Simulation summary

When an I atom (bonded to Al of the surface) of reacted TiI4 (split into I3Ti (on Al and O) and I (on Al)) on pristine (0001) facet of α-phase Al$_{2}$O$_{3}$ (coverage 0.73 per nm²) is calculated with PBEsol ΔSCF on r2SCAN+rVV10 geometries (remark: not checked against measurements; other products may be lower), the core-level I 3d5/2 binding-energy shift (relative to I bonded to Ti in gaseous titanium tetraiodide) is -2.52 eV.
We ran RPBE ΔSCF on r2SCAN+rVV10 geometries on an I atom (bonded to Ti, and to 3 Ru of the surface; one of 2 alike) of intact adsorbed TiI4 on Ru(0001)-p(2×2)-O (θ = 1/4, hcp sites) (coverage 0.99 per nm²) (remark: not checked against measurements; partly dissociated, with a bond stretched by over 18%; at best metastable, as a reacted form is lower; a bond of the surface opens) and found that its core-level I 3d5/2 binding-energy shift (relative to I bonded to Ti in gaseous titanium tetraiodide, after adding the adsorbate-free surface's work function) is -1.06 eV.
When an I atom (bonded to Si, and to Ir of the surface) of intact adsorbed SiH2I2 on Ir(111), with a quarter layer of O in fcc hollows (2×2) (coverage 0.98 per nm²) is calculated with RPBE ΔSCF on r2SCAN+rVV10 geometries (remark: not checked against measurements; at best metastable, as a reacted form is lower), the I 3d5/2 binding energy shift relative to I bonded to Si in gas-phase SiH$_{2}$I$_{2}$ (work function of the adsorbate-free surface added) is -1.63 eV.
When an I atom (bonded to Ti, and to Al of the surface; one of 2 alike) of intact adsorbed TiI4 on bare, unpassivated (110) NiAl (coverage 1.08 per nm²) is calculated with r2SCAN ΔSCF on r2SCAN+rVV10 geometries (remark: not checked against measurements; at best metastable, as a reacted form is lower), the core-level I 3d5/2 binding-energy shift (relative to I bonded to Ti in gaseous titanium tetraiodide, after adding the adsorbate-free surface's work function) is -1.90 eV, the initial-state part of the I 3d5/2 shift (relative to I bonded to Ti in gaseous titanium tetraiodide, after adding the adsorbate-free surface's work function) is 0.19 eV and the final-state (screening) part of the I 3d5/2 shift (relative to I bonded to Ti in gaseous titanium tetraiodide, after adding the adsorbate-free surface's work function) is -2.09 eV.
We ran RPBE ΔSCF on r2SCAN+rVV10 geometries on an I atom (bonded to Hf) of intact adsorbed HfI4 on half-monolayer (2×1) phase of O in triply coordinated sites on Mo(110) (coverage 0.89 per nm²) (remark: not checked against measurements; a charge-transfer final state, so the main line may lie higher) and found that its I 3d5/2 binding energy shift relative to I bonded to Hf in gas-phase HfI$_{4}$ (work function of the adsorbate-free surface added) is -1.93 eV.
We ran PBEsol ΔSCF on r2SCAN+rVV10 geometries on an I atom (bonded to Hf, and to 3 Cu of the surface; one of 2 alike) of intact adsorbed HfI4 on uncovered (111) face of copper (coverage 1.14 per nm²) (remark: not checked against measurements) and found that its I 3d5/2 binding energy shift relative to I bonded to Hf in gas-phase HfI$_{4}$ (work function of the adsorbate-free surface added) is -1.53 eV.
When an I atom (bonded to Si of the surface) of intact adsorbed SiH2I2 on bare NiSi(010), in the setting Pnma, whose b is the shortest axis (coverage 0.89 per nm²) is calculated with PBEsol ΔSCF on r2SCAN+rVV10 geometries (remark: not checked against measurements; the thin slab distorts; the surface is metastable, as it has a lower form; partly dissociated, with a bond stretched by over 18%; at best metastable, as a reacted form is lower), the I 3d5/2 binding energy shift relative to I bonded to Si in gas-phase SiH$_{2}$I$_{2}$ (work function of the adsorbate-free surface added) is -2.25 eV.
We ran PBEsol ΔSCF on r2SCAN+rVV10 geometries on an I atom (bonded to 3 Zn of the surface) of reacted SiH2I2 (split into H2ISi (on O) and I (on Zn)) on bare a-InGaZnO$_{4}$ (coverage 0.86 per nm²) (remark: not checked against measurements; one small patch, and a learned potential made the glass; other products may be lower) and found that its I 3d5/2 XPS chemical shift referenced to the I atom bonded to Si in the free SiH$_{2}$I$_{2}$ molecule is -0.17 eV.
We ran PBEsol ΔSCF on r2SCAN+rVV10 geometries on an I atom (bonded to Si of the surface) of reacted SiH2I2 (split into H2ISi (on Si) and I (on Si)) on bare Si(100), with buckled dimers (p(2×2)) (coverage 0.85 per nm²) (remark: not checked against measurements; other products may be lower) and found that its I 3d5/2 XPS chemical shift referenced to the I atom bonded to Si in the free SiH$_{2}$I$_{2}$ molecule is -2.00 eV.
When an I atom (bonded to Hf; one of 4 alike) of intact adsorbed HfI4 on α-quartz SiO2(0001) with 9.7 geminal silanols per nm² (coverage 0.70 per nm²) is calculated with PBEsol ΔSCF on r2SCAN+rVV10 geometries (remark: not checked against measurements), the I 3d5/2 XPS chemical shift referenced to the I atom bonded to Hf in the free HfI$_{4}$ molecule is -1.14 eV.
When an I atom (in H7HfIN3Si; bonded to Si) of the adsorbed product of the step Hf-N-H* + SiH2I2 → Hf-N-SiH2I* + HI (earlier: HfCl4 binds at N-H and loses Cl as HCl, then NH3 replaces the grafted group's Cl with NH2, releasing HCl (three times)) on β-Si$_{3}$N$_{4}$ (0001) with surface densities of 6.0 nm⁻² for NH$_{2}$ and 6.0 nm⁻² for NH (coverage 0.67 per nm²) is calculated with HSE06 ΔSCF on r2SCAN+rVV10 geometries (remark: not checked against measurements; the product may have lower forms), the I 3d5/2 XPS chemical shift referenced to the I atom bonded to Si in the free SiH$_{2}$I$_{2}$ molecule is -2.69 eV.
We ran PBEsol ΔSCF on r2SCAN+rVV10 geometries on an I atom (bonded to Hf of the surface; accepting an H bond from O) of reacted HI (split into I (on Hf) and H (on O)) on non-crystalline HfO$_{2}$ carrying 6.7 OH per nm² of surface (coverage 0.84 per nm²) (remark: not checked against measurements; one small patch, and a learned potential made the glass; other products may be lower) and found that its I 3d5/2 XPS chemical shift referenced to the I atom bonded to H in the free HI molecule is -4.61 eV.